First-principles data

compound; theory; shortest bond from adsorbate N to surface Ir [Å]; shortest bond from adsorbate Si to surface Ir [Å]; longest C-N bond length within the adsorbate [Å]; C-C bond length within the adsorbate [Å]; N-Si bond length within the adsorbate [Å]; Si-C bond length within the adsorbate [Å]
surface-bound Si(CH₃)(N(C(CH₃)(NCH₃))(CH₃)) on a (111)-oriented iridium substrate; rev-vdW-DF2; 2.09; 2.30; 1.49; 1.50; 1.95; 1.88